Simulation summary

We ran PBEsol on rhombohedral Ga2Mg2O5 (No. 160) and found that its static k value is 12.6.
We ran PBEsol on trigonal Cs6OPo2 (No. 164) and found that its static k value is 11.5.
When CN (Pnnm) is calculated with r²SCAN, the static k value is 6.5.
When tetragonal Zn4STe3 (No. 121) is calculated with PBEsol (remark: doubtful), the static k value is 11.3.
We ran PBEsol on In2GaAlP4 (I-4) and found that its static k value is 12.8.
We ran r2SCAN+D3(BJ) on orthorhombic Ag2Cs2SiC3 (No. 25) and found that its static k value is 6.9.
We ran PBEsol on GaPS3Se (P1) and found that its static k value is 9.4.
We ran r²SCAN on monoclinic HfCaGeO5 (No. 15) (+1% (001) biaxial strain) and found that its static k value is 19.0.
When monoclinic ZnMg2C3N6 (No. 12) (under 16 GPa pressure) is calculated with PBEsol, the static k value is 8.9.
We ran PBEsol on YAl2ScO6 (P1) and found that its static k value is 18.0.
When monoclinic Hg2PdRb2Cl8 (No. 12) (+1.5% shear deformation between [010] and [001]) is calculated with r²SCAN, the static k value is 7.5.
We ran PBEsol on trigonal Al3PAsSb (No. 156) (remark: doubtful) and found that its static k value is 12.1.
When tetragonal K3CsS2 (No. 115) is calculated with PBEsol, the static k value is 6.8.
When monoclinic SnSc2GeO7 (No. 8) is calculated with PBEsol, the static k value is 14.4.
We ran r²SCAN on orthorhombic Mg3PbSeTe3 (No. 25) and found that its static k value is 8.7.
When hexagonal MgLiSb (No. 186) is calculated with PBEsol, the static k value is 18.3.
When HfGeO4 (Cmmm) is calculated with PBEsol, the static k value is 20.4.
We ran r²SCAN on rhombohedral CaLi2Na2P2 (No. 166) and found that its static k value is 14.0.
We ran r²SCAN on cubic AlSr2AsO6 (No. 225) (uniaxial strain ∥ [111]: +2%) and found that its static k value is 18.6.
When hexagonal LaKO2 (No. 194) is calculated with r²SCAN, the static k value is 17.4.
When rhombohedral Tl2MgSrCl6 (No. 148) is calculated with PBEsol, the static k value is 12.0.
When tetragonal K2RbH2F (No. 139) (+1.5% (001) biaxial strain) is calculated with r²SCAN, the static k value is 7.4.
When monoclinic Mg6SSe2Te3 (No. 6) ((100) plane strained biaxially by +2.4%, remaining dimensions unchanged) is calculated with r²SCAN, the static k value is 7.5.
When rhombohedral ScCdAsS (No. 160) is calculated with PBEsol (remark: doubtful: it relaxed to a cell whose proportions differ from the given one's by over 8%), the static k value is 12.3.
When monoclinic HfSrO3 (No. 12) is calculated with r²SCAN, the static k value is 12.3. In experiments on HfSrO3 (Pnma), the static permittivity is 19 (approximate value).
We ran r²SCAN on monoclinic SnK4GeSe2Te2 (No. 6) and found that its static k value is 13.3.
We ran r²SCAN on SrGeP2O8 (C2/m) and found that its static k value is 10.7.
We ran r²SCAN on cubic Zn3BeTe4 (No. 215) ((001) plane strained biaxially by +3%, remaining dimensions unchanged) and found that its static k value is 10.7.
We ran PBEsol on LaAlO3 (P63/mmc) and found that its static k value is 72.4. As measured, LaAlO3 (phase not stated) has a static permittivity of 25 (approximate).
We ran PBEsol on NaInTe2 (I-42d) (remark: doubtful) and found that its static k value is 9.4.
When monoclinic Cu2B2STe3 (No. 5) is calculated with PBEsol (remark: doubtful), the static k value is 12.4.
When tetragonal MgGeN2 (No. 122) is calculated with r2SCAN+D3(BJ)-ATM, the static k value is 8.7.